{"compound": "reaction NiCp(NO)* → Ni(NO)* + (Cp)* on Si-terminated NiSi2(111) precovered with 7.8 Cl per nm²", "system": "1.15 nm² cell", "method": "optB88-vdW//rev-vdW-DF2", "remark": "the same calculation in rev-vdW-DF2 missed its lab check on clean surfaces' barriers; the surface itself rearranges; the layer rearranges into a higher form than its reference, and a lower one may exist; any barrier to entering the layer is left out; only an estimate, as no saddle converged", "E_a,app (from the gas-phase reactant) [eV]": 0.42}
{"compound": "4H-SiC", "system": "Ni(Si) center, 4H polytype, hexagonal (h) Si site, charge -2, 2 unpaired electrons, no free-carrier scattering, 1e20 defects/cm³, averaged over directions", "method": "r2SCAN + T-matrix and Boltzmann transport", "remark": "this method missed its lab check on dopants that give free carriers; the defect's scattering is probably a little low; leaves out scattering by the defect's spin or reorientation", "relative lowering of the 300 K lattice thermal conductivity [%]": 59, "defect contribution to the thermal resistivity at 300 K [m K/kW]": 3.4}
{"compound": "the reaction Ir(cyclo[CCH2CH2CHCHCH2CH2CH])* → Ir* + cyclo[CCH2CH2CHCHCH2CH2CH]* on Ir(211) precovered with 3.7 O per nm²", "system": "1.09 nm² cell", "method": "harmonic transition-state theory on r2SCAN+rVV10//rev-vdW-DF2", "remark": "the same calculation in rev-vdW-DF2 missed its lab check on clean surfaces' barriers; no saddle, and the path may rise further", "log10(k_f/s⁻¹) at 200 °C": -14.6, "log10(k_f/s⁻¹) at 300 °C": -9.8, "log10(k_f/s⁻¹) at 400 °C": -6.5, "log10 of the reverse rate coefficient in s⁻¹ per surface site at 300 °C, for unit coverages of the reacting species": -1.4}
{"compound": "the gas-phase ligand exchange PtCl2(CO)2 + SiF4 → PtClF(CO)2 + SiClF3", "method": "ωB97M-V//ωB97X-D3(BJ)", "remark": "not checked against measurements", "ΔH of reaction at 298 K [kJ/mol]": 119.4, "Gibbs free energy change for the reaction at 100 °C and 1 bar [kJ/mol]": 112.0, "Gibbs free energy change for the reaction at 200 °C and 1 bar [kJ/mol]": 109.9, "Gibbs free energy change for the reaction at 300 °C and 1 bar [kJ/mol]": 107.7, "Gibbs free energy change for the reaction at 400 °C and 1 bar [kJ/mol]": 105.4}
{"compound": "lone Ru adatom on biaxially stretched single-layer WS2 (3% tensile strain)", "method": "transition-state theory on r2SCAN+rVV10", "remark": "this method missed its lab check on barriers", "jump rate per path along the easiest diffusion direction at 25 °C [s⁻¹]": 0.00034, "jump rate per path along the easiest diffusion direction at 100 °C [s⁻¹]": 0.62, "jump rate per path along the easiest diffusion direction at 250 °C [s⁻¹]": 3300, "jump rate per path along the easiest diffusion direction at 400 °C [s⁻¹]": 380000}
{"compound": "Ta2C", "space_group": "P-3m1", "system": "O trapped at a vacancy of C, O next to 6 Ta, including the vacancy's formation, O taken from O2 gas, removed C referred to the pure element", "method": "r2SCAN+rVV10 on rescaled r2SCAN geometries", "remark": "not checked against measurements", "solution energy E_sol excluding zero-point energy [eV]": -1.26, "solution energy with zero-point vibrational energy (ZPVE) evaluated at the r2SCAN level [eV]": -1.24}
{"compound": "F diffusion into the Ni/Si-terminated NiSi(010) surface", "system": "axes b < a < c, the most weakly bound atom of an adsorbed layer of 5.2 F atoms/nm² (3 per cell), with the others left on the surface, from its most stable site on the surface to that up to 2.15 Å deep", "method": "BEEF-vdW on rescaled rev-vdW-DF2 geometries", "remark": "not checked against measurements; the saddle leads to a state with a displaced host atom", "E_a (overall, without ZPE) [eV]": 3.92}
{"compound": "interstitial Ni in fluorinated silica glass (SiOF) containing 7% F", "system": "mean over cells' lowest sites", "method": "DD-PBE0 on r2SCAN geometries", "remark": "not checked against measurements; the glass is a bond-switching model", "(2+/+) charge transition level above the VBM [eV]": 4.72, "(+/-) charge transition level above the VBM [eV]": 7.53}
{"compound": "Si dangling bond (backed by three O) with P in place of the Si near the interface of SiO2 on Si0.75Ge0.25(001) strained to Si", "system": "3.6 Å into the amorphous SiO2 from interface 2", "method": "DFT-HSE06", "remark": "one site in one model; shallow levels aren't counted", "charge state stable throughout the band gap of Si0.75Ge0.25 [e]": 0.00}
{"compound": "alpha-cristobalite SiO2 (101) surface carrying 4.9 × 10¹⁴ single silanols/cm²", "system": "band of the umbrella of CH3 bonded to C (one mode per cell) at the reacting site after the step Hf-O-H* + ZnEt2 → Hf-O-ZnEt* + C2H6 (earlier: HfCl4 binds at O-H and loses Cl as HCl, then H2O replaces the grafted group's Cl with OH, releasing HCl (three times)), 1.6 nm² cell", "method": "rev-vdW-DF2", "remark": "such values missed their lab check in r2SCAN+rVV10; the product may have lower forms", "harmonic normal-mode frequency [cm-1]": 1359}
{"compound": "wurtzite GaN with 8.33% Zn and 8.33% Ti on the cation sublattice", "system": "(0001) film at +2% biaxial strain, one quasi-random Ga40Zn4Ti4N48 cell, uniform polarization reversal through the layered hexagonal structure", "method": "HSE06 on r2SCAN+rVV10 geometries", "calculated energy band gap (at the transition state) [eV]": 2.8}
{"compound": "vapor-phase GeH2 insertion into a bond of TiI4 producing Ti(GeH2I)I3", "method": "ωB97X-D3(BJ)", "R_Ti–I (reacting bond in reactant 1) [angstrom]": 2.49, "MBO of the reacting Ti–I bond in reactant 1": 1.33, "net charge on the Ti atom in reactant 1 by Hirshfeld partitioning [e]": 0.17}
{"compound": "zincblende GaP", "system": "Hg(Ga) center, net spin 1 μB at charge 0 and 0 μB at charge -1", "method": "DD-r2SCAN", "remark": "depends on the cell's size", "mass-weighted displacement ΔQ between charge states 0 and -1 [amu^½ Å]": 1.06, "largest atom displacement on changing charge state, 0/-1 [angstrom]": 0.04}
{"compound": "gaseous Ir(NH2)2", "system": "name: diamidoiridium", "method": "binary-encounter-Bethe (BEB) theory on G0W0 levels//ωB97X-D3(BJ)", "remark": "not checked against measurements", "electron-impact total ionization cross section (TICS) at 50 eV [Å²]": 13.1, "electron-impact total ionization cross section (TICS) at 70 eV [Å²]": 13.6, "electron-impact total ionization cross section (TICS) at 100 eV [Å²]": 13.2, "electron-impact total ionization cross section (TICS) at 200 eV [Å²]": 10.5, "electron-impact total ionization cross section (TICS) at 500 eV [Å²]": 6.18, "electron-impact total ionization cross section (TICS) at 1000 eV [Å²]": 3.75}
{"compound": "CH3CH2I* → C2H5* + I* on Mo(110) precovered with 4.5 N(CH3)2/nm²", "system": "1.12 nm² cell", "method": "rev-vdW-DF2", "remark": "this method missed its lab check on clean surfaces' barriers; the layer rearranges into a higher form than its reference, and a lower one may exist; the barrier may be too low, as DFT didn't follow the whole path", "reverse barrier height, E_b,rev, from products at infinite separation on the surface [eV]": 1.70}
{"compound": "monoclinic HfO2", "space_group": "P2_1/c, No. 14", "system": "Mg(Hf)–Ti(Hf), charge -1, spin 1/2, about C1 symmetry, nucleus: O with 3 Hf at 2.05 to 2.19 Å, 2.61 Å from the atom with the most spin", "method": "r2SCAN on HSE06 geometries", "remark": "this charge is never the stable one; the sign means little, as η is near 1", "C_Q(¹⁷O) [MHz]": 1.51}